compound  symmetry  method  result
NaAuH2  R-3m  DFT (r2SCAN)  electron effective mass m<sub>n</sub>* (density of states) 1.4 m_e; conduction band effective density of states N<sub>c</sub> at 300 K 4e+19 cm⁻³; energy separation between the two lowest conduction bands 3.59 eV; hole effective mass 1.0 m_e; valence band DOS mass 12 m_e; valence-band effective DOS at 300 K 1e+21 cm⁻³
Na<sub>3</sub>Cr<sub>2</sub>VO<sub>6</sub>  C2/m, monoclinic  r2SCAN+U  electron effective mass m<sub>n</sub>* (density of states) 2.1 m_e; conduction band effective density of states N<sub>c</sub> at 300 K 7.9e+19 cm⁻³; energy distance to the next-lowest conduction band with the same spin orientation 1.72 eV; energy distance to the bottom of the conduction band of opposite spin 1.06 eV; hole effective mass 3.9 m_e; valence band DOS mass 2.6 m_e
MgCoSiO4  Pnma  r2SCAN+U  electron effective mass m<sub>n</sub>* (density of states) 17 m_e; conduction band effective density of states N<sub>c</sub> at 300 K 1.7e+21 cm⁻³; energy distance to the next-lowest conduction band with the same spin orientation 0.00 eV; hole effective mass 3.3 m_e; valence band DOS mass 4.1 m_e; valence-band effective DOS at 300 K 2.1e+20 cm⁻³
PbMn(PO4)2  C2/m  r2SCAN+U  electron effective mass m<sub>n</sub>* (density of states) 7.3 m_e; conduction band effective density of states N<sub>c</sub> at 300 K 4.9e+20 cm⁻³; energy distance to the next-lowest conduction band with the same spin orientation 0.22 eV; hole effective mass 2.8 m_e; valence band DOS mass 4.6 m_e; valence-band effective DOS at 300 K 2.4e+20 cm⁻³
HfTi2O6  C2/m  DFT (r2SCAN)  electron effective mass m<sub>n</sub>* (density of states) 2.0 m_e; conduction band effective density of states N<sub>c</sub> at 300 K 6.9e+19 cm⁻³; energy separation between the two lowest conduction bands 0.31 eV; hole effective mass 1.6 m_e; valence band DOS mass 2.0 m_e; valence-band effective DOS at 300 K 6.8e+19 cm⁻³
Cs<sub>2</sub>Sr<sub>3</sub>Br<sub>8</sub>  C2/m, monoclinic  r2SCAN+rVV10  electron effective mass m<sub>n</sub>* (density of states) 0.42 m_e; conduction band effective density of states N<sub>c</sub> at 300 K 6.8e+18 cm⁻³; energy separation between the two lowest conduction bands 0.83 eV; hole effective mass 8.4 m_e; valence band DOS mass 8.9 m_e; valence-band effective DOS at 300 K 6.6e+20 cm⁻³
C<sub>17</sub>H<sub>16</sub>N<sub>2</sub>O  P1, triclinic  r2SCAN+rVV10  electron effective mass m<sub>n</sub>* (density of states) 3.3 m_e; conduction band effective density of states N<sub>c</sub> at 300 K 1.5e+20 cm⁻³; energy separation between the two lowest conduction bands 0.08 eV; hole effective mass 5.0 m_e; valence band DOS mass 6.5 m_e; valence-band effective DOS at 300 K 4.2e+20 cm⁻³
SrPd<sub>4</sub>O<sub>8</sub>  R-3m, rhombohedral  DFT (r2SCAN)  electron effective mass m<sub>n</sub>* (density of states) 13 m_e; conduction band effective density of states N<sub>c</sub> at 300 K 1.2e+21 cm⁻³; energy distance to the next-lowest conduction band with the same spin orientation 0.00 eV; hole effective mass 4.0 m_e; valence band DOS mass 6.5 m_e; valence-band effective DOS at 300 K 4.1e+20 cm⁻³